Computed values

Compound  Symmetry  Functional  Remark  Magnetic moment per atom [μB/atom]
NbPSe  Immm  r²SCAN  -  0.00
CsBiCl4  Cmc2_1  r2SCAN+rVV10  -  0.00
Na2Sm2Ti3O10  I4/mmm  r²SCAN  4f moments left out  0.00
ErFe6Al6  Immm  r²SCAN  4f moments left out; the magnetic order is undecided  0.93
Pt31MoS32  Imm2  r²SCAN  -  0.00
Y11WF36  P1  r²SCAN  the magnetic order is undecided  0.06
CaLu2Se4  Pnma  r²SCAN  -  0.00
YPSe4  P-1  optB86b-vdW  -  0.00
Y2AgTe  R-3m  r2SCAN+rVV10  -  0.00
FeB2  Pnma  PBEsol  -  0.00
CaMg5O6  C2/m  r²SCAN  -  0.00
Bi4SiTe7  P-3m1  r2SCAN+rVV10  -  0.00
GdNiAl2  Cmcm  r²SCAN  -  1.84
BaWO4-II  -  r²SCAN  -  0.00
BaGd2NiO5  Immm  HSE06  -  0.00
LaCu5Si3  Cmcm  PBEsol  -  0.00
PaAl4  Imma  r²SCAN  -  0.00
Cd2P2Se6  C2/m  r2SCAN+rVV10  -  0.00
HfPdSi  Pnma  r²SCAN  -  0.00
YGe2  Cmcm  r²SCAN  -  0.00
LaYAu3  P4/nmm  r²SCAN  -  0.00
ZrW2O8  C2/c  r²SCAN  -  0.00
inverse spinel FeGa2O4  Imma  r2SCAN+U  -  0.00
InN  F-43m  r²SCAN  -  0.00